Simulation summary

amorphous InGaZnO4 with a low mass density of 5.24 g cm⁻³, Zn atom (bonded to 4 O at 1.92 to 2.11 Å), non-defective cell, melt-quench realization 4; HSE06 on r²SCAN geometries (remark: such values missed their lab check; a learned potential made the glass); QCC C_Q for Zn-67 -19.1 MHz